DFT results

With r2SCAN, we obtain for cubic BiMo16W15 (space group No. 216) a net spin moment of 0.0 μB per atom.
Calculations on rhombohedral TiHfCN (space group No. 160) with r2SCAN yield a net spin moment of 0.0 μB per atom.
Calculations on BaGa2GeSe6 (space group P1) with r2SCAN+rVV10 yield a net spin moment of 0.0 μB per atom.
Calculations on cubic Hg4Te3Se (space group No. 215) with r2SCAN+rVV10 yield a net spin moment of 0.0 μB per atom.
Calculations on cubic Rh3UB (space group No. 221) with r2SCAN yield a net spin moment of 0.4 μB per atom.
With HSE06, we obtain for orthorhombic In6Ba4O13 (space group No. 45) a net spin moment of 0.0 μB per atom.
With r2SCAN+rVV10, we obtain for SrCaI4 (space group P2/m) a net spin moment of 0.0 μB per atom.
Calculations on trigonal ZnY6Ge2S14 (space group No. 143) with r2SCAN yield a net spin moment of 0.0 μB per atom.
Calculations on triclinic Ga16Ag15NaSe24S8 (space group No. 1) with HSE06 yield a net spin moment of 0.0 μB per atom.
Calculations on Ca3Cd3Ga8 (space group Immm) with r2SCAN yield a net spin moment of 0.0 μB per atom.
Calculations on Fe13Pb3 (space group Pm-3m) with r2SCAN yield a net spin moment of 2.2 μB per atom.
With r2SCAN+rVV10, we obtain for orthorhombic VTlO3 (space group No. 57) a net spin moment of 0.0 μB per atom.
Calculations on Sr5ZnNb36O96 (space group Pm) with r2SCAN yield a net spin moment of 0.0 μB per atom.
Calculations on langasite-type ZrGa5La3O14 with HSE06 yield a net spin moment of 0.0 μB per atom.
Calculations on SrCaSn (space group Pnma) with HSE06+D3 yield a net spin moment of 0.0 μB per atom.
Calculations on rhombohedral Pb4SeS3 (space group No. 166) with r2SCAN yield a net spin moment of 0.0 μB per atom.
With r2SCAN+rVV10, we obtain for orthorhombic GaNaCs2P2 (space group No. 72) a net spin moment of 0.0 μB per atom.
Calculations on orthorhombic MoVAlO7 (space group No. 62) with r2SCAN yield a net spin moment of 0.0 μB per atom.
With r2SCAN, we obtain for LiMn2Al8 (space group Cm) a net spin moment of 0.0 μB per atom.
With HSEsol, we obtain for MgGeAs2 (space group I-42d) a net spin moment of 0.0 μB per atom.
With HSE06, we obtain for trigonal BaGeTeO6 (space group No. 149) a net spin moment of 0.0 μB per atom.
Calculations on monoclinic SrSb2 (space group No. 12) with r2SCAN yield a net spin moment of 0.0 μB per atom.
Calculations on monoclinic LaSrN4 (space group No. 5) with r2SCAN yield a net spin moment of 0.0 μB per atom.
Calculations on orthorhombic Ca3As4 (space group No. 43) with r2SCAN+rVV10 yield a net spin moment of 0.0 μB per atom.